First-principles data

[GGA-PBEsol] Ba2FeNbO6 (space group P4/mmm), +1% (001) biaxial strain: average DOS within approximately ±0.2 eV of the Fermi level = 0.264 states/eV per atom, spin polarisation in the vicinity of the Fermi level = -40.63 %, maximum spin magnetic moment on a single atom = 3.364 μB, elastic strain energy = 2.292 meV/atom, direction-averaged in-plane stress σip (positive for tension) = 2.922 GPa
[r2SCAN+rVV10] AgCu5Sn2 (space group Pm), under uniaxial strain of +2.4% in the [001] direction: average DOS within approximately ±0.2 eV of the Fermi level = 0.235 states/eV per atom
[r²SCAN] CoNiCu (space group Cm), under uniaxial strain of -3% in the [010] direction: average DOS within approximately ±0.2 eV of the Fermi level = 0.861 states/eV per atom, spin polarisation in the vicinity of the Fermi level = -67.00 %, maximum spin magnetic moment on a single atom = 2.023 μB
[GGA-PBE] WTiSSe3 (space group P3m1): average DOS within approximately ±0.2 eV of the Fermi level = 0.198 states/eV per atom